Calculated properties

scission of surface-bound Hf(NH<sub>2</sub>)F<sub>2</sub> into surface-bound HfF<sub>2</sub> and NH<sub>2</sub> on the Hf/N termination of HfN(100)
functional: harmonic transition-state theory on r2SCAN+rVV10//rev-vdW-DF2
remark: the same calculation in rev-vdW-DF2 missed its lab check on barriers
log10 of the forward rate constant in s⁻¹ (200 °C): 0.3
log10 of the forward rate constant in s⁻¹ (300 °C): 2.4
log10 of the forward rate constant in s⁻¹ (400 °C): 3.9
log10 of the backward rate constant in s⁻¹ (300 °C, per site at unit coverages): 8.5

monoclinic hafnium oxide, Sc<sub>Hf</sub>–C<sub>O</sub> complex, charge 0, spin 1/2, on the O site with 3 Hf at a mean 2.08 Å, about C1 symmetry, nucleus: Hf with 7 O at 2.03 to 2.23 Å, 3.13 Å from the atom with the most spin
functional: DD-PBE0 on HSE06 geometries
net spin on the atom (in its Voronoi cell): 0.011 electrons

cubic Mo<sub>3</sub>Al (Pm-3n), Cr<sub>3</sub>Si-type crystal, [110] shear loading on (001), cell otherwise free to relax
functional: r2SCAN
true shear stress (at 1.4% shear strain): 1.56 GPa
true shear stress (at 3.5% shear strain): 3.90 GPa
true shear stress (at 7% shear strain): 7.67 GPa
true shear stress (at 10.5% shear strain): 11.2 GPa
true shear stress (at 14% shear strain): 14.5 GPa
true shear stress (at 17.5% shear strain): 17.3 GPa

polar orthorhombic (Pca21) ZrO<sub>2</sub> with Y on 6.25% of the cation sites and W on 3.12% of the cation sites, stress-free, one SQS (Zr<sub>29</sub>Y<sub>2</sub>WO<sub>64</sub>), homogeneous switching, polar layers become spacers and spacers become polar
functional: r2SCAN+rVV10
remark: this method missed its lab check; real films switch at far lower fields
intrinsic coercive field from the path's steepest slope (forward): 8.2 MV/cm
intrinsic coercive field from the path's steepest slope (backward): 8.5 MV/cm

monoclinic zirconia, Ag<sub>Zr</sub>, charge 0, spin 1/2, about C1 symmetry, nucleus: Zr with 7 O at 2.08 to 2.18 Å, 2.08 Å from the atom with the most spin
functional: DD-PBE0 on HSE06 geometries
remark: a lower, rearranged state exists; the isotropic part is numerically unsure by about 3 MHz; the isotropic part lacks core polarization
isotropic ⁹¹Zr hyperfine coupling a: 12.8 MHz

H-terminated Si(111) (one H per surface Si atom), ordered monolayer of the alkene C13H27N (Si-H* + R-CH=CH2 → Si-CH2CH2R*, R = 11-aminoundecyl), 3.13 molecules/nm², 2 per cell
functional: optB88-vdW on rev-vdW-DF2 geometries
remark: this kind of calculation missed its lab check; such changes were mostly too negative
change in work function on coating (the step in the vacuum level, with no band bending): -1.38 eV

A-type lanthanum oxide, substitutional vanadium on the lanthanum site, spin magnetic moments of 0 and 1 μB in charge states +2 and +1, respectively
functional: DD-r2SCAN
transition level above valence band (+2/+1): 2.77 eV
transition level below conduction band (+2/+1): 3.26 eV

Bi adatom on Cu(100)
functional: r2SCAN+rVV10
remark: this method missed its lab check on metal adatoms
adsorption energy from the free atom (negative if bound): -3.382 eV

otherwise H-terminated Ge(001)-(2×1), reaction F* + H* → HF(g) (recombinative desorption) at the two atoms of one dimer (Ge-F and Ge-H), surface cell area 2.56 nm²
functional: HSE06-D3(BJ)//r2SCAN+rVV10 with a ωB97M-V cluster correction
remark: not checked against measurements
reaction energy (to the separated products): 1.80 eV
reaction energy (to the adsorbed products, before desorption): 1.49 eV
desorption energy of the gaseous product: 0.31 eV

intermediate in the gas-phase formation of Hf(CH<sub>3</sub>)F<sub>3</sub> and In(CH<sub>3</sub>)<sub>2</sub>F from HfF<sub>4</sub> and In(CH<sub>3</sub>)<sub>3</sub> via ligand exchange, spin singlet, original and newly formed bonds coexisting
functional: PW6B95-D3(BJ)//ωB97X-D3(BJ)
remark: not checked against measurements
enthalpy at 298 K relative to the separated reactants: -45.1 kJ/mol

N_O + H near the interface of amorphous HfO<sub>2</sub> on amorphous In<sub>2</sub>O<sub>3</sub>, depth in a-In<sub>2</sub>O<sub>3</sub> = 0.6 Å, relative to interface 1
functional: HSE06
remark: one site in one model; the passivant doesn't stay bonded at the defect
net spin moment (charge state +3): 1 μB
largest Hirshfeld spin of one atom, on N (charge state +3): 0.58 μB

gallium zinc oxide (amorphous, 1 Ga per 1 Zn), O atom (bonded to 2 Ga and 2 Zn; to 1 Ga and 2 Zn without the defect; 2.84 Å from the defect) at an O vacancy holding one H (charge +1; as H on metal; the missing O was bonded to 3 Ga; nearest metals Ga at 1.9 Å, Ga at 2.4 Å, Ga at 2.8 Å, Zn at 2.9 Å and Zn at 3.4 Å)
functional: r2SCAN
remark: not checked against measurements; a learned potential made the glass; without the cell's charged background, about 0.2 eV higher per unit of positive charge; with the core hole its sign may differ
initial-state O 1s binding-energy shift (relative to its element's mean in the defect-free film): -0.19 eV
initial-state O 1s binding-energy shift (relative to the same atom without the defect): 0.12 eV

freestanding (10-10)-oriented film of wurtzite ZnO (P63mc, 6 cation layers thick), 2 × 1 lateral supercell, no passivation, Ga_Zn ×1 and N_O ×1 per 34 Å² cell, dopants in the mid-slab layers
functional: r2SCAN+rVV10
remark: not checked against measurements
mean effective coordination number of Ga: 3.9
mean bond length of Ga: 1.883 Å
mean Bader charge of Ga: 1.77 e
mean number of cations bound to N: 4
mean bond length of N: 1.920 Å
mean Bader charge of N: -1.52 e

(0001)-oriented β-Si<sub>3</sub>N<sub>4</sub> with 6.0 NH<sub>2</sub> and 6.0 NH surface species per nm², band of the antisymmetric N-H stretch of weakly hydrogen-bonded NH2 bonded to Si (one mode per cell) at the reacting site after the step N-H* + Hf(NMe2)4 → N-Hf(NMe2)3* + HNMe2, 1.5 nm² supercell
functional: rev-vdW-DF2
remark: such values missed their lab check in r2SCAN+rVV10; the product may have lower forms
harmonic wavenumber: 3490 cm-1

reaction Ir(EtCp)(chd)* + O* → Ir(chd)* + cyclo[C(CH2CH3)(O)CHCHCHCH]* on Ir(211) precovered with 7.7 O per nm², 1.82 nm² cell, chd: 1,3-cyclohexadiene
functional: RPBE//rev-vdW-DF2
remark: an adsorbate's ring lies on the surface, and has nearly left its metal; the path may rise further; only an estimate, as no saddle converged
activation barrier from the separately adsorbed reactants: 0.71 eV

migration of F interstitials along the (131) twin boundary in TiSi<sub>2</sub> with the C54 structure, a shortest, c longest
functional: PBEsol
remark: not checked against measurements; some host atoms leave their sites in the lowest form
migration barrier in the easiest direction minus the bulk's: 0.80 eV
migration barrier in the easiest direction minus the bulk's, plus the segregation energy: -0.25 eV